DFT results

Within EAM (force field), MoCoAl10 (space group R-3) (+0.8% biaxial strain in the (0001) plane) (remark: doubtful: it relaxed to a cell whose proportions differ from the given one's by over 8%) is found to have a strain energy Es of 0.950 meV/atom and a ⟨σ∥⟩ (tension positive) of 1.132 GPa.